Calculated properties

formula	system	theory	remark	indium-115 quadrupolar coupling C_Q [MHz]
amorphous InGaZnO₄ (a-InGaZnO₄)	In atom (bonded to 5 O; 2.91 Å from the defect) at an O vacancy (charge 0; the missing O was bonded to 3 In and 1 Zn; nearest metals In at 1.3 Å, In at 2.1 Å, Zn at 2.2 Å, In at 2.9 Å and Ga at 3.0 Å)	HSE06 on r2SCAN geometries	such values missed their lab check, which had only other elements; a learned potential made the glass	-330